First-principles data

Within v2-sregTM, Co3PO8 (R-3m) (at 20 GPa) is found to have an electronic DOS in a window of about ±0.4 eV centered on the Fermi energy of 0.595 states/eV per atom, a near-E_F spin polarization of -65.64 % and a largest on-site spin moment of 0.477 μ_B. Within AM05, NbMo3Co3 (P-6m2) is found to have an electronic DOS in a window of about ±0.2 eV centered on the Fermi energy of 1.001 states/eV per atom. Pd6Se (R-3m) (under uniaxial strain of -2% in the [1-100] direction) was studied in GFN1-xTB (tight binding), where its E(ε) − E(0) equals 0.701 meV atom⁻¹ and its σ_uniaxial (tensile > 0) equals -0.629 GPa. Within HSE06+D3(BJ), Br (I4/mmm) (remark: doubtful: it includes the strain energy of another functional's geometry) is found to have an energy relative to the Cmce phase of 320.5 meV atom⁻¹. Within DFT-r2SCAN, YCuSn2S4 (P2/m) is found to have a ΔE_f of -0.86 eV per atom. Within rSCAN, RuCu3Al8 (C222) is found to have an electronic DOS in a window of about ±0.4 eV centered on the Fermi energy of 0.377 states/eV per atom. Cs2KYBr6 (Fm-3m) (+1.2% biaxial strain in the (001) plane) was studied in B3PW91, where its computed minimum direct band gap equals 5.857 eV. Within DFT-HSE06, HfPd8 (I4/mmm) (under uniaxial strain of +2% in the [001] direction) is found to have an electronic DOS in a window of about ±0.2 eV centered on the Fermi energy of 0.634 states/eV per atom, an E(ε) − E(0) of 1.183 meV atom⁻¹ and a σ_uniaxial (tensile > 0) of 1.288 GPa. LaAlO (P4/nmm) (+2% (001) biaxial strain) was studied in DFT-r2SCAN, where its strain perpendicular to the (001) plane equals -1.115 %. Within evGW@r2SCAN, Al2SiO5 (Pnnm) (at 16 GPa) is found to have a computed band gap of 8.81 eV. Experiment gives Al2SiO5 (andalusite, Pnnm) at ambient pressure a band gap of 9.2 eV (300 K, normal-incidence specular reflectance). RuVCoGa (F-43m) was studied in r2SCAN+rVV10, where its ΔE_f equals -0.38 eV per atom. Ta2NbMo5 (I4/mmm) was studied in DFT-HSE06, where its computed band gap equals 0.00 eV. MnFeCo2Ni (Fmm2) (-2.4% (001) biaxial strain) was studied in DFT-PBEsol, where its V/N equals 10.3 A^3/atom. RbNaZnSe2 (C2/c) was studied in MACE-MPA-0 (machine-learned potential), where its V/N equals 29.8 A^3/atom. Within DFT-PBEsol, Ti4InGaC2 (R-3m) (on the lattice of Hf4InGaC2) is found to have a computed band gap of 0.00 eV. Within DFT-r2SCAN, Zr2CrMnCo2 (Cmcm) (remark: doubtful: it relaxed to a cell whose proportions differ from the given one's by over 8%) is found to have a polycrystalline P-wave velocity of 5.465 km/s, a v_t (polycrystal) of 3.049 km/s and an elastic Debye temperature θ_D of 408.6 K. Kr (P63/mmc) (+1% uniaxial strain along [1-100]) was studied in TASK (remark: doubtful), where its directionally averaged hole effective mass (harmonic mean) equals 4.009 m₀. Within DFT-r2SCAN, Hf5Mo2 (I4/mmm) (on the lattice of Ti5Mo2) is found to have an electronic DOS in a window of about ±0.2 eV centered on the Fermi energy of 1.043 states/eV per atom. MgZn5S3Te3 (P3m1) (under uniaxial strain of +0.75% in the [11-20] direction) was studied in HSE06@PBE, where its computed band gap equals 1.28 eV. NiPd3 (Cmmm) was studied in DFT-HSE06 (remark: without LO-TO splitting), where its highest-frequency Γ mode without LO–TO splitting equals 247 cm-1. Te (P3_121) (applied [11-20]–[1-100] shear of +3.6%) was studied in DFT-HSE06 (remark: doubtful: the cell may not be fully relaxed), where its avg. NN distance r_NN equals 2.792 Å, its shortest Te nearest-neighbour distance equals 2.790 Å and its longest center-to-vertex distance in the Te coordination polyhedron equals 2.801 Å. Within HISS, BaAg2AlSe4 (I-42m) is found to have an electronic DOS in a window of about ±0.2 eV centered on the Fermi energy of 0.322 states/eV per atom. Within SevenNet-l3i5 (machine-learned potential), Sc2NiB4 (Ibam) is found to have a V/N of 12.3 A^3/atom. Cd3PbTe4 (Pm-3m) was studied in DFT-PBEsol, where its incompressibility equals 53 GPa.